First-principles data

At the B3LYP-D4/C-PCM with no outer waters level, the dication [Ti(C<sub>2</sub>H<sub>7</sub>O<sub>7</sub>P<sub>2</sub>)(OH)(H<sub>2</sub>O)<sub>3</sub>]²⁺ in water (octahedral, singlet, ligand bound by 2 phosphoryl O, protonated at alcohol O and phosphoryl O ×3; ligand, in any protonation state: 1-hydroxyethane-1,1-diphosphonate) shows a shortest bond length from Ti to the ligand's phosphoryl O of 1.878 Å, a longest bond length from Ti to the ligand's phosphoryl O of 2.039 Å, a Ti–O(hydroxo) bond length of 1.743 Å, a length of the shortest Ti–OH₂ bond of 2.048 Å and a longest Ti–water bond distance of 2.072 Å. According to B3LYP-D4/C-PCM with no outer waters, the water-solvated [TiO(C<sub>2</sub>H<sub>6</sub>O<sub>7</sub>P<sub>2</sub>)(H<sub>2</sub>O)<sub>3</sub>] complex (distorted octahedral, singlet, ligand bound by 2 phosphoryl O, protonated at alcohol O and phosphoryl O ×2; ligand, in any protonation state: 1-hydroxyethane-1,1-diphosphonate) has a shortest bond length from Ti to the ligand's phosphoryl O of 1.965 Å, a longest bond length from Ti to the ligand's phosphoryl O of 1.989 Å, a length of the terminal Ti–oxo bond of 1.636 Å, a length of the shortest Ti–OH₂ bond of 2.112 Å and a longest Ti–water bond distance of 2.366 Å.